Simulation summary

Crystal	Space group	Case	Functional	Remark	Result
O vacancy near the interface of amorphous Al2O3 on single-layer MoS2	-	1.5 Å into the amorphous Al2O3 from interface 1, at a site bonded to 3 Al	TASK	one site in one model; one charge is only metastable; includes a wider rearrangement of the stack; not converged with the cell's size; a lower structure may be missing; the same calculation in HSE06 missed its lab check	transition level above valence band of monolayer MoS2 (+2/0) 3.15 eV
rutile GeO2	-	substitutional arsenic impurity at the germanium site, charge 0, spin 1/2, about D2h symmetry, nucleus: Ge with 6 O at 1.87 to 1.92 Å, 2.9 Å from the atom with the most spin, mean of 2 alike	PBEsol on HSE06 geometries	this charge is never the stable one; the sign means little, as η is near 1	quadrupole coupling eQVzz/h of ⁷³Ge 15.8 MHz
Ge	#227	ordered alloy with P substituting for 1 of 16 Ge atoms, neutral Ge15P cell of symmetry R3m, in tension along [111], other stresses relaxed	HSE06 on r²SCAN geometries	on a coarse k-mesh that may miss the band edges	band gap (from the highest filled to the lowest empty level, so zero if the guest adds carriers, at r2SCAN's highest stress) 0.00 eV
gas-phase dissociation AlMe2(NEt2) → AlMe2 + NEt2	-	-	CCSD(T)//ωB97X-D3(BJ)	not checked against measurements	bond dissociation energy at 0 K 4.12 eV
hexagonal wurtzite ZnO(0001) surface hydroxylated with 5.6 bridge-bonded OH per nm²	-	reaction O-InCl2* + H2O → O-InCl(OH)* + HCl (co-reactant's ligand exchange; following O-H* + InCl3 → O-InCl2* + HCl; the grafted In is bonded to one O and one OH of the surface), 1.08 nm² cell	r²SCAN+rVV10	the polar slab has an unscreened field	length of the new In-O bond in the product 2.10 Å
Br-substituted γ-InSe (R3m, 6.25% Br on the Se site, 1.1×10²¹ cm⁻³)	-	bulk layered crystal, periodic array of neutral dopants, site beside 3 In (in its layer's upper half, along z), at the undoped r2SCAN+rVV10 lattice, site symmetry 3m	r²SCAN+rVV10	not checked against measurements; another form is close in energy, and other methods may prefer it	lattice strain perpendicular to c if the cell were freed 0.100 %; linear lattice strain per dopant density 1.35 Å³; calculated change in the band gap from the dopants' lattice strain alone -0.003 eV
c-HfO2 (111) slab in vacuum (Fm-3m, 5 cation layers)	-	with 2 H2O taken up on each face per 44 Å² cell	r²SCAN+rVV10	not checked against measurements; the film left that phase as it relaxed, and what it became depends on the search; sensitive to the arrangement of H	mean cation Bader charge in cation layer 1 (counted from the face with the higher vacuum level) 2.66 e; mean cation Bader charge in cation layer 2 (counted from the face with the higher vacuum level) 2.66 e; mean cation Bader charge in cation layer 3 (counted from the face with the higher vacuum level) 2.66 e; mean cation Bader charge in cation layer 4 (counted from the face with the higher vacuum level) 2.66 e; mean cation Bader charge in cation layer 5 (counted from the face with the higher vacuum level) 2.65 e
the product complex of the gas-phase ligand exchange MoO2(acac)2 + Al(CH3)3 → MoO2(acac)(CH3) + Al(acac)(CH3)2	-	singlet; acac: acetylacetonate	r²SCAN-D4//ωB97X-D3(BJ)	not checked against measurements	enthalpy at 298 K relative to the separated reactants -160.6 kJ/mol